Computed values

- ZnGa₂TeSe₃ (space group P1, triclinic): r2SCAN+rVV10 effective mass of electrons 0.18 m₀
- Li₁₄Mn₂S₉ (space group P-3, trigonal): DFT-r2SCAN effective mass of electrons 1.20 m₀
- Sr2TmMoO6 (space group C2/m): r2SCAN+U effective mass of electrons 1.10 m₀
- Na₄CrIr₃S₈ (space group R-3m, rhombohedral): DFT-r2SCAN effective mass of electrons 0.83 m₀
- PdGeSeS₂ (space group C2/m, monoclinic): r2SCAN+rVV10 effective mass of electrons 0.46 m₀
- SrCu2S2 (space group Pnma): DFT-r2SCAN effective mass of electrons 0.30 m₀
- C₉H₉FN₂O (space group P-1, triclinic): r2SCAN+rVV10 effective mass of electrons 4.80 m₀
- C₃H₁₀N₂O₃ (space group P2₁/c, monoclinic): r2SCAN+rVV10 effective mass of electrons 1.30 m₀
- NaNd(SO₄)₂ (space group P-1, triclinic): DFT-r2SCAN effective mass of electrons 2.40 m₀
- LiCdScCl₆ (space group P-31c, trigonal): DFT-r2SCAN effective mass of electrons 7.60 m₀
- C₁₆H₁₄CoN₈ (space group P2₁/c, monoclinic): r2SCAN+rVV10 effective mass of electrons 4.80 m₀
- Ta₄Ni₅Sn₅ (space group I-4, tetragonal): DFT-r2SCAN effective mass of electrons 0.71 m₀
- Rb₂K₃F₅ (space group C2/m, monoclinic): DFT-r2SCAN effective mass of electrons 0.55 m₀
- Mg2TaN3 (space group C2/m): DFT-r2SCAN effective mass of electrons 0.43 m₀
- RbV(HPO3)2 (space group Cmc21): r2SCAN+U effective mass of electrons 4.20 m₀
- Na2Al2SeS3 (space group C2): DFT-r2SCAN effective mass of electrons 0.30 m₀
- wurtz-kesterite Ag₂CdSnS₄: r2SCAN+rVV10 effective mass of electrons 0.15 m₀
- Li₁₀N₃Cl (space group P-6m2, hexagonal): DFT-r2SCAN effective mass of electrons 0.40 m₀
- NbSeO₅ (space group P1, triclinic): r2SCAN+rVV10 effective mass of electrons 3.10 m₀
- InCSO3F3 (space group P-1): r2SCAN+rVV10 effective mass of electrons 1.70 m₀
- KGeClF₂ (space group P2₁/m, monoclinic): DFT-r2SCAN effective mass of electrons 2.40 m₀
- CaVF6 (space group C2/m): r2SCAN+U effective mass of electrons 13.00 m₀
- CaSn(SO₄)₂ (space group P-3m1, trigonal): DFT-r2SCAN effective mass of electrons 1.70 m₀
- Cs2RbTaTe4 (space group I-42m): r2SCAN+rVV10 effective mass of electrons 0.90 m₀
- cesium dibromoiodide (CsIBr₂) (space group R-3m, rhombohedral): r2SCAN+rVV10 effective mass of electrons 1.60 m₀
- Rb₂Co₂RhS₄ (space group Fmmm, orthorhombic): DFT-r2SCAN effective mass of electrons 1.20 m₀
- C₁₄H₁₁Cl₂NO (space group Cc, monoclinic): r2SCAN+rVV10 effective mass of electrons 9.60 m₀
- K2CdPuS4 (space group P2/m): r2SCAN+rVV10 effective mass of electrons 4.30 m₀
- C₁₅H₁₅NO₅ (space group P-1, triclinic): r2SCAN+rVV10 effective mass of electrons 10.00 m₀
- YBiTeO₆ (space group P-31c, trigonal): DFT-r2SCAN effective mass of electrons 0.66 m₀
- Mg2TaPd3Sb3 (space group Cc): DFT-r2SCAN effective mass of electrons 0.68 m₀
- C₂₀H₂₀O₆ (space group P-1, triclinic): r2SCAN+rVV10 effective mass of electrons 4.70 m₀